orthorhombic Mg2La3Au3Sn (Amm2, no. 38), Ga-on-Mg substitution, sublattice concentration 1/8 | PET-MAD-S 1.6 (machine-learned potential) | ΔE_sub: -0.15 eV
monoclinic ordered Cd0.8Zn0.2S0.2Te0.8 (Cm, no. 8), As-on-Te substitution (site 2 of 4), sublattice concentration 1/12 | vdW-DF3-opt2 (remark: doubtful: it includes the strain energy of another functional's geometry) | ΔE_sub: 1.29 eV
hexagonal YAl3C3 (P6_3/mmc, no. 194), Cd-on-Al substitution (3-fold site), sublattice concentration 1/24 | SG4 | ΔE_sub: 3.89 eV
6R-TaSe2 (R3m, no. 160), Sr-on-Ta substitution (site 1 of 2), sublattice concentration 1/8 | r2SCAN+D3(BJ) | ΔE_sub: 0.65 eV
monoclinic Hg7Se3Te4 (Cm, no. 8), Ag-on-Hg substitution (site 6 of 7), sublattice concentration 1/21 | WC (remark: doubtful: it includes the strain energy of another functional's geometry) | ΔE_sub: 0.92 eV
In4Ga3AlSb8 (Pm), Zn substituting for Ga (site 1 of 3), 1 in 6 | PET-MAD-S 1.6 (machine-learned potential) | ΔE_sub: 0.20 eV
CaFeNiSi2 (I-4m2), Mo substituting for Fe, 1 in 5 | HSE06 hybrid DFT | ΔE_sub: -0.44 eV
tetragonal SrNbIr (P4/nmm, no. 129), Hf-on-Nb substitution, sublattice concentration 1/8 | rev-vdW-DF2 (remark: doubtful: it includes the strain energy of another functional's geometry) | ΔE_sub: -0.86 eV
rhombohedral Ti5Al2N3 (R-3m, no. 166), Zr-on-Ti substitution (site 2 of 3), sublattice concentration 1/20 | r2SCAN+rVV10 | ΔE_sub: 0.56 eV
monoclinic IrAgBi2O8 (P2/m, no. 10), Te-on-Bi substitution, sublattice concentration 1/4 | DFT (PBEsol) | ΔE_sub: -0.11 eV
cubic SrPdAg4 (F-43m, no. 216), La-on-Sr substitution, sublattice concentration 1/4 | TPSS (remark: doubtful: it includes the strain energy of another functional's geometry) | ΔE_sub: -0.74 eV
tetragonal NbIr (P4/mmm, no. 123), Pd-on-Nb substitution, sublattice concentration 1/16 | r2SCAN+SOC (remark: doubtful) | ΔE_sub: 0.47 eV
chalcopyrite AgGaTe2, Be-on-Ga substitution, sublattice concentration 1/8 | PET-OMAD-S (machine-learned potential) | ΔE_sub: 0.17 eV
triclinic ordered Cd0.75Zn0.25S0.75Te0.25 (P1, no. 1), In-on-Cd substitution (site 2 of 6), sublattice concentration 1/12 | r2SCAN meta-GGA | ΔE_sub: 1.05 eV
Hf2Zr3Se7Te3 (P1), P substituting for Se (site 4 of 7), 1 in 14 | HSE06+D3(BJ) | ΔE_sub: 1.80 eV
tetragonal LiAlO2 (I4_1/amd, no. 141), Cd-on-Al substitution, sublattice concentration 1/10 | SevenNet-0 (machine-learned potential) | ΔE_sub: 6.61 eV
trigonal ordered Pb2SnS1.5Te1.5 (P3m1, no. 156), Ga-on-Sn substitution (next to 3 S and 3 Te), sublattice concentration 1/6 | SCAN+rVV10 (remark: doubtful: it includes the strain energy of another functional's geometry) | ΔE_sub: 0.52 eV
triclinic Y6Ge2SbSe3 (P-1, no. 2), I-on-Se substitution (site 2 of 2), sublattice concentration 1/12 | MACE-MPA-0 (machine-learned potential) | ΔE_sub: 1.62 eV
trigonal IrGe4 (P3_121, no. 152), Zr-on-Ir substitution, sublattice concentration 1/6 | SevenNet-0 (machine-learned potential) | ΔE_sub: 0.42 eV
trigonal BaLa2Se3 (P-3m1, no. 164), S-on-Se substitution (next to 3 Ba and 3 La), sublattice concentration 1/12 | AM05 (remark: doubtful: it includes the strain energy of another functional's geometry) | ΔE_sub: -0.18 eV
A15 Mo3Sn (Pm-3n, no. 223), Ta-on-Mo substitution, sublattice concentration 1/24 | optB86b-vdW (remark: doubtful: it includes the strain energy of another functional's geometry) | ΔE_sub: -0.37 eV
Ba2MgGa7 (P-4m2), Ag substituting for Mg, 1 in 4 | DFT-LDA (remark: doubtful: it includes the strain energy of another functional's geometry) | ΔE_sub: 0.21 eV
Nb3Si2 (P4/mbm), Ag substituting for Si, 1 in 12 | r2SCAN+D3(BJ)-ATM | ΔE_sub: 2.37 eV
tetragonal CaSi3 (I4/mmm, no. 139), As-on-Si substitution (site 2 of 2), sublattice concentration 1/48 | r2SCAN+D3(BJ)-ATM | ΔE_sub: -0.44 eV